{"compound": "Cu2ZnSiSeS3", "space_group": "Cm, no. 8", "system": "600 K", "method": "r2SCAN", "cubic-to-harmonic force ratio in percent at classical thermal displacements": 28, "percentage share of four-phonon interactions in the scattering of heat-conducting phonons": 23, "percentage of lattice thermal conductivity from wave-like tunnelling": 6}
{"compound": "CaGa4O7", "space_group": "C2/c, no. 15", "system": "300 K", "method": "r2SCAN", "lattice thermal conductivity along the a axis [W/m·K]": 6.1, "lattice thermal conductivity along the b axis [W/m·K]": 6.0, "κ_L,c [W/m·K]": 9.2}
{"compound": "W(PO4)F", "space_group": "C2/c, no. 15", "system": "300 K", "method": "r²SCAN+U", "lattice thermal conductivity along the a axis [W/m·K]": 3.8, "lattice thermal conductivity along the b axis [W/m·K]": 2.9, "κ_L,c [W/m·K]": 3.9}
{"compound": "YIn3S6", "space_group": "P2_1/m, no. 11", "method": "r2SCAN", "band center of the strongest IR absorption [cm⁻¹]": 179, "band strength A of the most intense IR absorption [km/mol]": 1221, "total infrared intensity [km/mol]": 5145, "ω_LO,max [cm⁻¹]": 345}
{"compound": "PtSnS", "space_group": "Pca2_1, no. 29", "system": "600 K", "method": "r2SCAN", "κ_L [W/m·K]": 6.1, "lattice thermal conductivity κ_l in the absence of isotopic disorder [W/m·K]": 6.2, "lattice thermal conductivity κ_L for 100 nm grains [W/m·K]": 3.9, "phonon thermal diffusivity D_ph [mm²/s]": 2.9, "heat capacity at constant volume (C_v) [MJ/(m³ K)]": 2.08, "heat-capacity-weighted mean anharmonic linewidth relative to frequency (%)": 0.83}
{"compound": "ZnRh2Te4", "space_group": "Fd-3m, no. 227", "method": "r²SCAN+rVV10", "remark": "without LO-TO splitting", "highest-frequency Γ mode without LO–TO splitting [cm⁻¹]": 232}
{"compound": "Ga(IO3)3", "space_group": "P6_3, no. 173", "system": "600 K", "method": "r2SCAN", "median heat-carrier MFP [nm]": 9.6, "median heat-carrier speed [km/s]": 1.9, "τ_median of heat-conducting phonons [ps]": 4.6}
{"compound": "Cu2MgGeTe4", "space_group": "I-42m, no. 121", "system": "electrons", "method": "HSE06+SOC", "(PF/τ)_max (300 K) [×10¹⁰ W/(m K² s)]": 5.0, "(PF/τ)_max (600 K) [×10¹⁰ W/(m K² s)]": 14, "(PF/τ)_max (900 K) [×10¹⁰ W/(m K² s)]": 25}